r²SCAN run on Cr5Ge3C (P63/mcm), -2.4% uniaxial strain along [0001] finished: D(E) averaged from about 0.4 eV below to about 0.4 eV above EF = 0.669 states/eV per atom, spin polarization near the Fermi level = 23.66 %, highest spin magnetic moment among all atomic sites = 2.179 μB
GGA-PBEsol run on LaYScGaC (Pmmm), -1.6% biaxial strain in the (001) plane finished: D(E) averaged from about 0.4 eV below to about 0.4 eV above EF = 0.544 states/eV per atom, E_strained − E_unstrained = 6.057 meV atom⁻¹, average in-plane stress (σxx + σyy)/2 (tensile > 0) = -2.655 GPa